crystal & case & theory & remark & ¹⁷O quadrupole coupling constant (C_Q) [MHz] \\
\hline
amorphous InGaZnO4 of low density (5.24 g/cm³) & O atom (bonded to 2 Ga and 1 Zn; 2.90 Å from the defect) at interstitial H (charge -1; as H on metal; nearest metals Zn at 1.6 Å, In at 2.0 Å, Ga at 2.9 Å, Ga at 3.1 Å and In at 3.3 Å) & HSE06 on r2SCAN geometries & such values missed their lab check; a learned potential made the glass; usually not the lowest form at this charge & 6.18 \\